Simulation summary

At the HSE06 level, the (001) face of Au3SnP7 (gold tin phosphide) (P21/m) (terminated by 3 Au, with 3 P beneath, from the bulk band edges) shows an ionization energy of 4.72 eV.

According to r2SCAN+U, the (010) face of MnCrF4 (manganese chromium fluoride) (P21/c) (F-terminated, with F and MnCr beneath, from the bulk band edges) has an ionization energy of 5.04 eV.

According to r2SCAN with HSE06 band edges, Ta at an interstitial site (Ta_i) in rhombohedral barium titanium oxide (remark: further charges may be stable) has a unpaired electrons (charge +5) of 0.00 and a unpaired electrons (charge +4) of 1.

At the HSE06 level, a defect pair of Sr on the Zr site and F at an interstitial site (Sr_Zr–F_i) in baddeleyite (zirconium oxide) (remark: Sr_Zr–F_i(0) can rearrange into a lower defect; the host may rearrange around Sr_Zr–F_i(0); Sr_Zr–F_i can rearrange into a lower defect; shallow levels aren't counted) shows a highest stable charge of 0 e.

At the r2SCAN+rVV10 with HSE06 band edges level, a Cd vacancy (V_Cd) in CaCdSn2Se4 (calcium cadmium tin selenide) (P2/m) shows a transition level above valence band (0/-1) of 0.00 eV, a transition level below conduction band (0/-1) of 0.27 eV, a transition level above valence band (-1/-2) of 0.00 eV and a transition level below conduction band (-1/-2) of 0.27 eV.

At the r2SCAN+rVV10 level, AgIn3As2Te2 (P-4m2) shows a theoretical band gap with spin-orbit coupling of 0.00 eV.

According to r2SCAN, the (010) face of Sc-Sn compound ScSn3 (Cmcm) (terminated by 2 Sn, with Sc beneath) has a work function of 4.39 eV.

At the r2SCAN with HSE06 band edges level, F on O's site in brownmillerite Sr2In2O5 (Ima2) (site 8c at 0.02 0.74 0.24, in the growth that favours it most) shows a formation energy with Fermi level at valence band top (charge +1) of -1.33 eV and a formation energy with Fermi level at valence band top (charge 0) of 0.95 eV.